freestanding (010)-oriented brookite (Pbca) TiO2 film 2 cation layers thick, orientation given in the axes of a 9.2 × 5.4 × 5.1 Å cell, both faces clean
functional: LDA on r²SCAN+rVV10 geometries
remark: not checked against measurements; these methods wrongly put other TiO2 phases below rutile
energy of the parent bulk crystal relative to bulk rutile (P42/mnm): -31.7 meV per cation